Calculated properties

α-cristobalite SiO2(101) with 4.9 Si-H per nm², recoil ejection of SiH from the surface, recoil group: whole SiH, direction: outward normal, Si-O bonds to surface: 3, depth of group's Si below highest atom: 1.35 Å, cell: 1.63 nm², temperature: 0 K / r2SCAN molecular dynamics (remark: not checked against measurements) / estimated outward kinetic energy Ek retained by SiH after ejection by a recoil of 23.13 eV 0.98 eV